| crystal | symmetry | system | theory | calculated largest energy gap near the Fermi level [eV] | calculated ε(lowest unoccupied) − ε(highest occupied) [eV] |
|---|---|---|---|---|---|
| Na6O2BrCl | Fm-3m | I substituting for Br, 1 in 4 | WC | 2.155 | 2.155 |
| HfZrTi2O8 | P2 | - | HSE03 | 4.521 | 4.521 |